Simulation summary

Within AM05, a neutral Li vacancy in CsLiI2 (P4/nmm) (64-atom cell) is found to have a theoretical largest gap near E$_F$ of 3.750 eV and a theoretical energy of the lowest unoccupied state relative to the highest occupied state of 0.000 eV. The point defect Sb$_\text{Ag}$ in chalcopyrite AgGaSe$_2$ (site fraction 1/8) was studied in DD-r2SCANH (remark: doubtful), where its theoretical largest gap near E$_F$ equals 0.646 eV. Experiment gives undoped AgGaSe2 (chalcopyrite, I-42d) a band gap of 1.8 eV (298 K, direct). The point defect Te$_\text{i}^{×}$ in SrLaAgS$_2$Te (Cmcm) (36-site supercell) was studied in r2SCAN, where its theoretical largest gap near E$_F$ equals 1.448 eV and its theoretical energy of the lowest unoccupied state relative to the highest occupied state equals 1.448 eV. The point defect As$_\text{Se}$ (next to 2 Hg and 2 Zn) in CdHg$_2$Zn$_2$Se$_5$ (F222) (site fraction 1/15) was studied in r2SCAN, where its theoretical largest gap near E$_F$ equals 0.371 eV and its theoretical energy of the lowest unoccupied state relative to the highest occupied state equals 0.000 eV. Within HSE06, the point defect As$_\text{Te}$ in Na$_5$CuO$_2$Te (P4/mmm) (site fraction 1/4) is found to have a theoretical largest gap near E$_F$ of 1.657 eV, a theoretical energy of the lowest unoccupied state relative to the highest occupied state of 0.000 eV, a total magnetization of the cell of 1 μ_B and a highest spin moment of any atom of 0.612 μ_B. Within PBEsol, Ge substituting for P in Mg2BiPO6 (Cmcm) (1 in 4) is found to have a theoretical largest gap near E$_F$ of 3.433 eV and a theoretical energy of the lowest unoccupied state relative to the highest occupied state of 0.027 eV. The point defect Te$_\text{Cl}$ (site 1 of 3) in CsAlCl$_4$ (Pnma) (site fraction 1/32) was studied in HSE06, where its theoretical largest gap near E$_F$ equals 3.002 eV, its theoretical energy of the lowest unoccupied state relative to the highest occupied state equals 1.538 eV, its total magnetization of the cell equals 1 μ_B and its highest spin moment of any atom equals 0.463 μ_B. A neutral Ti vacancy (site 1 of 2) in Ti2SnPtS8 (P3m1) (36-atom cell) was studied in SOGGA11-X (remark: doubtful: the moment doesn't fit the electron count, so bands are partly filled on this k-mesh), where its theoretical largest gap near E$_F$ equals 0.403 eV, its theoretical energy of the lowest unoccupied state relative to the highest occupied state equals 0.000 eV, its total magnetization of the cell equals 0.500 μ_B and its highest spin moment of any atom equals 0.082 μ_B. Within GW (G₀W₀@r2SCAN), the point defect Al$_\text{Ga}^{×}$ (site 1 of 4) in In$_2$Ga$_4$AlAs$_7$ (R3m) (56-site supercell) is found to have a theoretical largest gap near E$_F$ of 0.925 eV and a theoretical energy of the lowest unoccupied state relative to the highest occupied state of 0.925 eV. P substituting for Se (site 2 of 4) in Cd3SSe2 (P3m1) (8.33% P) was studied in HSE06 (remark: doubtful), where its theoretical largest gap near E$_F$ equals 1.294 eV, its total magnetization of the cell equals 0.000 μ_B and its highest spin moment of any atom equals 0.000 μ_B. Within RS-DDH, the point defect N$_\text{O}$ (site 1 of 6) in La$_3$LuO$_6$ (Pm) (site fraction 1/18) is found to have a theoretical largest gap near E$_F$ of 2.880 eV, a theoretical energy of the lowest unoccupied state relative to the highest occupied state of 2.880 eV, a total magnetization of the cell of 1 μ_B and a highest spin moment of any atom of 0.733 μ_B. Within DD-PBE0, Li$_2$HfBr$_6$ (P-31m) is found to have a theoretical largest gap near E$_F$ of 5.065 eV and a theoretical energy of the lowest unoccupied state relative to the highest occupied state of 5.065 eV. Mg$_3$Nb$_6$O$_{11}$ (P-3m1) was studied in GW (G₀W₀@r2SCAN), where its theoretical largest gap near E$_F$ equals 1.175 eV and its theoretical energy of the lowest unoccupied state relative to the highest occupied state equals 1.175 eV. CdZn$_3$STe$_3$ (Pmm2) was studied in r2SCAN, where its theoretical largest gap near E$_F$ equals 1.042 eV and its theoretical energy of the lowest unoccupied state relative to the highest occupied state equals 1.042 eV. The point defect Al$_\text{Si}$ (site 1 of 3) in ordered Ge$_{0.7}$Si$_{0.3}$ (Cm) (site fraction 1/9) was studied in mBJ, where its theoretical largest gap near E$_F$ equals 0.972 eV and its theoretical energy of the lowest unoccupied state relative to the highest occupied state equals 0.000 eV. Ni substituting for Si (site 3 of 3) in HP2-SiS2 (P21/c) (1 in 12) was studied in r2SCANh (remark: doubtful), where its theoretical largest gap near E$_F$ equals 1.812 eV.